Formula	Functional	Remark	Result
F_S substitution with a neighbouring V_S on the far side of free-standing 1L 2H-WS₂	rev-vdW-DF2	the same atoms are lower as another defect; not checked against measurements	neutral formation energy from F₂ gas and α-S 2.67 eV
Fe on N's site in free-standing monolayer h-BN	rev-vdW-DF2	depends on the cell's size; a lower bound, as the guest's own compounds aren't counted; not checked against measurements	energy of formation when neutral, boron-rich, taking iron from its bcc crystal 5.78 eV; energy of formation when neutral, nitrogen-rich, taking iron from its bcc crystal 8.33 eV
Zr on S's site in free-standing monolayer 2H-MoS2	DFT-HSE06	a lower bound, as the guest's own compounds aren't counted; not checked against measurements	neutral defect formation energy under Mo-rich conditions, with μ_Zr referenced to hcp Zr 0.59 eV; neutral defect formation energy under S-rich conditions, with μ_Zr referenced to hcp Zr 2.05 eV
substitutional Sc on the Se site in freestanding 2H-WSe₂ monolayer	rev-vdW-DF2	a lower bound, as the guest's own compounds aren't counted; not checked against measurements	neutral defect formation energy under W-rich conditions, with μ_Sc referenced to hcp Sc 1.38 eV; neutral defect formation energy under Se-rich conditions, with μ_Sc referenced to hcp Sc 2.12 eV
F on Sb's site in free-standing monolayer antimonene (buckled honeycomb)	rev-vdW-DF2	depends on the cell's size; the same atoms are lower as another defect; not checked against measurements	neutral defect formation energy referenced to F₂ gas and solid Sb -1.89 eV; formation energy of the neutral defect, with Sb referenced to the monolayer and other species to their elemental phases -1.69 eV